DFT results

[r²SCAN] Si(111) contacted by Ta5Si3, with N segregated at the interface: interface energy = 1.10 J/m²
[r²SCAN] c-BN(001) contacted by HfGe2: interface energy = 1.48 J/m²
[r²SCAN] Ga2AsSb(001) contacted by CoSi: interface energy = 1.50 J/m²
[r²SCAN] In2AsP(110) contacted by Ba: interface energy = -2.30 J/m²